| Formula | Symmetry | System | Theory | Result |
|---|---|---|---|---|
| rhombohedral ordered Zr0.4Ti0.6N | R-3m, rhombohedral | - | AM05 | atomic volume 10.3 Å^3/atom |
| Ru4GeSi3 | R3 | - | PBEsol | E_form -0.60 eV per atom |
| hexagonal rhenium sulfide selenide | P-6m2, hexagonal | - | PBE+D3(BJ) | atomic volume 17.9 Å^3/atom |
| PdPtSn8 | C222 | - | PET-MAD-S 1.6 (machine-learned potential) | atomic volume 24.1 Å^3/atom |
| trigonal TaMo3S4Se4 | P3m1, trigonal | +1% biaxial strain in the (0001) plane | LDA | average DOS within approximately ±0.4 eV of the Fermi level 0.211 states/eV per atom |
| trigonal ordered HfS0.5Se0.75Te0.75 | P3m1, trigonal | - | PBE+D3(BJ) | average DOS within approximately ±0.4 eV of the Fermi level 0.197 states/eV per atom |
| RuRh2Co2 | I4/mmm | - | PBE | average DOS within approximately ±0.2 eV of the Fermi level 1.135 states/eV per atom; spin polarization P close to the Fermi level -20.72 %; maximum spin magnetic moment on a single atom 1.775 μB |
| HfGeSi2O8 | P2/m | - | PBEsol | conduction-band effective mass 0.57 m₀ |
| trigonal TiSiC2 | P3m1, trigonal | on the lattice of ZrSiC2 | PBEsol | conduction-band effective mass 0.94 m₀ |
| monoclinic molybdenum ditelluride | P21/m, monoclinic | +1% uniaxial strain along [010], other dimensions held | r²SCAN+D3(BJ) | average DOS within approximately ±0.4 eV of the Fermi level 0.303 states/eV per atom; E_strained − E_unstrained 0.815 meV atom⁻¹; uniaxial stress (+ tensile, − compressive) 1.196 GPa |
| orthorhombic Ta3CN2 | Amm2, orthorhombic | +0.5% biaxial strain in the (010) plane | PBE | atomic volume 11.7 Å^3/atom |
| K2S3 | Cmc21 | - | TPSS | hole effective mass (harmonic mean over directions) 2.851 m₀ |